Within LDA, yttrium dialuminide [I4_1/amd] (remark: doubtful) is found to have a N(E) within ~0.4 eV of EF of 0.523 states/eV per atom.
Within revPBE, an Au-on-Pd substitution (site 2 of 4) in Pd4SiGe3 [P2_1/m] (12.5% Au substitution) is found to have a N(E) within ~0.4 eV of EF of 0.303 states/eV per atom.
Within GGA-PBE, a Br-on-Se substitution (site 4 of 4) in Pt3S2Se4 [P3m1] (6.25% Br substitution) is found to have a N(E) within ~0.4 eV of EF of 0.264 states/eV per atom.
A Sb-on-Ge substitution in Pb2GeSn [R3m] (25% Sb substitution) was studied in r²SCAN, where its N(E) within ~0.4 eV of EF equals 0.229 states/eV per atom.